(111) face of β-PbF2, ligand transfer F* + SiCl2(CH3)2 → Cl* + SiFCl(CH3)2, which hands Cl to a top Pb atom (originally bonded to 7 F), 1.35 nm² supercell
functional: r2SCAN+rVV10
Bader charge of the reacting Pb atom at the transition state: 1.61 e
Bader charge of the reacting F atom at the transition state: -0.84 e
Bader charge of the reacting Si atom at the transition state: 2.96 e
Bader charge of the reacting Cl atom at the transition state: -0.78 e